Simulation summary

Q: What does r2SCAN give for Y2NiPt3Al2 (P3m1)?
A: The ε_2 at 0.5 eV excluding the intraband (Drude) term is 90, the ε_2 at 0.75 eV excluding the intraband (Drude) term is 49, the ε_2 at 1 eV excluding the intraband (Drude) term is 29, the ε_2 at 1.25 eV excluding the intraband (Drude) term is 21, the ε_2 at 1.5 eV excluding the intraband (Drude) term is 17 and the ε_2 at 2 eV excluding the intraband (Drude) term is 12.

Task: estimate the r2SCAN result for orthorhombic MgCu2Si (Cmcm).
Answer: ε_2 at 3 eV excluding the intraband (Drude) term 11 and ε_2 at 5 eV excluding the intraband (Drude) term 6.2

Q: What does r2SCAN give for tetragonal BaZrPt (P4/nmm)?
A: The ε_2 at 3 eV excluding the intraband (Drude) term is 11 and the ε_2 at 5 eV excluding the intraband (Drude) term is 7.6.

Q: What does r2SCAN+rVV10 give for Ba3Au2P4 (C2/m)?
A: The ε_2 at 0.5 eV excluding the intraband (Drude) term is 25, the ε_2 at 0.75 eV excluding the intraband (Drude) term is 16, the ε_2 at 1 eV excluding the intraband (Drude) term is 9.9, the ε_2 at 1.25 eV excluding the intraband (Drude) term is 11, the ε_2 at 1.5 eV excluding the intraband (Drude) term is 12 and the ε_2 at 2 eV excluding the intraband (Drude) term is 10.